Compound & Space group & System & Method & Remark & Result \\
\hline
Ir2CoGa4 & R-3m & neutral Co-on-Ga antisite (13-fold site), 28-atom cell & GGA-PBEsol & - & electronic density of states near the Fermi level (within about 0.4 eV) 0.668 states/eV per atom; spin polarization near the Fermi level -24.71 %; net μ$_{spin}$ per cell 3.451 μ_B; maximum local spin moment 1.562 μ_B \\
Rh$_{2}$Te & P31m, No. 157 & neutral vacancy on the Te sublattice (VTe) (site 1 of 2), periodic cell with 27 atoms & rev-vdW-DF2 & - & electronic density of states near the Fermi level (within about 0.4 eV) 1.101 states/eV per atom \\
BeAg2SnTe4 & I-42m, no. 121 & lead replacing silver (Pb_Ag), 1/8 substitution & SCAN+rVV10 & doubtful: the average over energy may be far from the value at the Fermi level itself, and can even change the other way & electronic density of states near the Fermi level (within about 0.4 eV) 0.254 states/eV per atom \\
MgNbGa$_{2}$ & P4/mmm, No. 123 & Cd substitutional on Mg (CdMg), 1/8 substitution & r2SCAN+rVV10 & - & electronic density of states near the Fermi level (within about 0.4 eV) 0.474 states/eV per atom \\
W$_{2}$AgCuAl$_{8}$ & P312, No. 149 & - & r²SCAN & - & electronic density of states near the Fermi level (within about 0.4 eV) 0.476 states/eV per atom \\
CoNiSi & Pnma, No. 62 & Mg substitutional on Si (MgSi), 1/8 substitution & HSE & doubtful: the average over energy may be far from the value at the Fermi level itself, and can even change the other way & electronic density of states near the Fermi level (within about 0.4 eV) 0.230 states/eV per atom \\
BiSb$_{2}$GaTe$_{6}$ & P1, No. 1 & neutral antisite Te on the Sb sublattice (TeSb) (site 2 of 2), periodic cell with 30 atoms & rVV10 & - & electronic density of states near the Fermi level (within about 0.4 eV) 0.227 states/eV per atom \\
FeNi$_{7}$ & I4/mmm, No. 139 & - & GGA-PBEsol & - & electronic density of states near the Fermi level (within about 0.4 eV) 1.160 states/eV per atom; spin polarization near the Fermi level -58.21 %; maximum local spin moment 2.804 μ_B \\
Ti4Co7Ge6 & Im-3m & Ir substituting for Ge, 1 in 12 & optPBE-vdW & - & electronic density of states near the Fermi level (within about 0.4 eV) 0.687 states/eV per atom \\
ordered TiPdAuIn$_{0.5}$Al$_{0.5}$ & P$\bar{4}$m2, No. 115 & neutral antisite Au on the Ti sublattice (AuTi) (8-fold site), periodic cell with 32 atoms & HSE & doubtful: the average over energy may be far from the value at the Fermi level itself, and can even change the other way & electronic density of states near the Fermi level (within about 0.4 eV) 0.370 states/eV per atom \\
LaCuAuGe2 & I-4m2 & neutral La interstitial, 25-atom cell & r2SCAN+SOC & - & electronic density of states near the Fermi level (within about 0.4 eV) 0.301 states/eV per atom \\
Li2WF6 & P-31m & neutral F vacancy, 27-atom cell & LDA & - & electronic density of states near the Fermi level (within about 0.4 eV) 0.896 states/eV per atom \\
niobium gallium carbide MAX phase & - & Mg substitutional on Nb (MgNb), 1/16 substitution & r²SCAN & - & electronic density of states near the Fermi level (within about 0.4 eV) 0.364 states/eV per atom \\
Ca$_{2}$Pd$_{6}$Ga & C2/m, No. 12 & - & r2SCAN+rVV10 & - & electronic density of states near the Fermi level (within about 0.4 eV) 0.351 states/eV per atom \\
BaAg$_{2}$ & Cmmm, No. 65 & - & HSE & doubtful & electronic density of states near the Fermi level (within about 0.4 eV) 0.343 states/eV per atom \\
Hf$_{2}$Zr$_{4}$Pt$_{3}$AuNi$_{2}$Al$_{6}$ & Cm, No. 8 & - & HSE & - & electronic density of states near the Fermi level (within about 0.4 eV) 0.274 states/eV per atom \\